We ran DFT-r2SCAN on Ga4B3N7 (R3m) and found that its shear modulus (Hill average) is 91.88 GPa, its Young's modulus (Hill average) is 244.5 GPa, its elastic constant C11 is 320.2 GPa, its elastic constant C12 is 232.9 GPa and its elastic constant C13 is 110.9 GPa.

We ran PET-MAD-S 1.6 (machine-learned potential) on orthorhombic Ir2RuWO8 (Cmm2, No. 35) and found that its shear modulus (Hill average) is 100.0 GPa, its Young's modulus (Hill average) is 263.3 GPa, its Poisson's ratio (Hill average) is 0.316, its longitudinal speed of sound in a polycrystal is 6.043 km/s, its transverse speed of sound in a polycrystal is 3.132 km/s and its elastic Debye temperature is 471.9 K.

We ran PET-OMat-S (machine-learned potential) on rhombohedral Cu2Pt3Rh2 (R3m, No. 160) and found that its shear modulus (Hill average) is 77.03 GPa, its Young's modulus (Hill average) is 205.4 GPa, its elastic constant C11 is 337.3 GPa, its elastic constant C12 is 152.2 GPa, its elastic constant C13 is 141.0 GPa and its elastic constant C33 is 310.9 GPa.

When HfCo2P2 (I4/mmm) is calculated with MACE-MPA-0 (machine-learned potential), the shear modulus (Hill average) is 82.08 GPa, the Young's modulus (Hill average) is 217.8 GPa, the elastic constant C11 is 345.2 GPa, the elastic constant C12 is 108.6 GPa, the elastic constant C13 is 158.8 GPa and the elastic constant C33 is 347.7 GPa.